Hf$_{0.5}$Zr$_{0.5}$O$_2$ (polar orthorhombic, No. 29) doped with Y on 3.12% of cation sites and F on 1.56% of anion sites, no applied stress, random alloy modelled by one Zr$_{16}$Hf$_{15}$YO$_{63}$F SQS, single-domain, axis convention: 1 the longest axis, 3 parallel to P on the fluorite-referenced branch by r²SCAN (remark: not checked against measurements) => d$_{33}$ -1.7 pm/V, d$_{31}$ -3.6 pm/V, d$_{32}$ -2.3 pm/V, d$_{15}$ -3.4 pm/V, d$_{24}$ 7.5 pm/V, d33,f (clamped film, along c) -3.47 pm/V